With PBEsol + dilute-defect thermodynamics, we obtain for Al2Y (space group Fd-3m) (0.2 atomic percent excess yttrium) (remark: the same calculation in r2SCAN missed its lab check on diffusion in compounds; a lower path may exist) a Q_eff (300 °C, Y interstitial, formation + migration) of 4.82 eV.